| formula | symmetry | case | method | remark | surface energy per unit area [J m-2] |
|---|---|---|---|---|---|
| yttrium sulfide fluoride | R-3m | (0001) facet, another cut | r²SCAN | may be polar | 1.48 |